thermal ALD MoSi2 grown on Si-terminated (10-11) hexagonal MoSi2 with MoF5, SiHCl3 and H2 dosed in that order, doses: 10 Pa for 2 s then 100 Pa for 10 s then 100 Pa for 10 s, with 5 s purges by a mean-field microkinetic model on r²SCAN+rVV10//rev-vdW-DF2 (worse than guessing on published processes) (remark: this model missed its lab check; saturation is unsure, as dense layers rebuild the surface; no growth of MoSi2; that may be false, as this functional puts deposition too far uphill; the cycles swing, perhaps falsely, and their mean is taken) -> net Mo growth per cycle at 300 °C 0.00 atoms/nm², net Si growth per cycle at 300 °C -0.0064 atoms/nm²